First-principles data

DFT-r2SCAN predicts that an oxygen divacancy (V_{O}–V_{O}) in B4 ZnO has an E_b for (V_{O}–V_{O})•• from V_{O}× + V_{O}•• (positive = bound) of 0.26 eV and an E_b for (V_{O}–V_{O})× from V_{O}× + V_{O}× (positive = bound) of -0.07 eV.

r2SCAN+rVV10 gives the (110) surface of Tl2CS3 [C2/c] (ending in Tl over S, from the bulk band edges) an electron affinity χ of 3.2 eV.